DFT results

When CaCuO2 (space group Cmmm, #65) (-1.5% (010) biaxial strain) is calculated with PBEsol, the near-Fermi-level density of states (DOS, window half-width ≈ 0.2 eV) is 0.271 states/eV per atom, the energy relative to the unstrained structure is 4.548 meV/atom and the ⟨σ∥⟩ (tension positive) is -4.358 GPa. When Ba2YNbO6 (space group Fm-3m, #225) (+2.4% (001) biaxial strain) is calculated with AM05, the energy relative to the unstrained structure is 16.42 meV/atom and the ⟨σ∥⟩ (tension positive) is 6.799 GPa.